crystal & system & theory & remark & mean length of the stretching bonds [Å] \\
\hline
low-cristobalite SiO$_{2}$(101) (single-silanol coverage: 4.9 nm⁻²) & band of the antisymmetric Ir-C stretch of CH bonded to two C and Ir (mixed with the rock of CH2 bonded to two C; the lower in wavenumber of 2 such; one mode per cell) at the reacting site after the step O-H* + Ir(EtCp)(cod) → O-Ir(cod)* + EtCpH (cod = 1,5-cyclooctadiene), supercell cross-section 1.6 nm² & rev-vdW-DF2 & the product may have lower forms & 2.085 \\